Calculated properties

Q: What does HSE06 hybrid DFT give for vanadium on the Si site in ordered Ge0.25Si0.75 in P-4m2 (ordered alloy, Wyckoff 2g, site coordination 2 Si + 2 Ge, d_avg = 2.38 Å)?
A: The shortest V–Si bond length, q = 0 is 2.45 Å, the off-centre displacement of the V atom at charge 0 is 0.01 Å, the shortest V–Si bond length, q = -1 is 2.46 Å and the off-centre displacement of the V atom at charge -1 is 0.02 Å.

Q: What does r2SCAN meta-GGA give for a vanadium interstitial defect in diamond cubic Si (remark: this charge state isn't settled)?
A: The shortest V–Si bond length, q = 0 is 2.36 Å.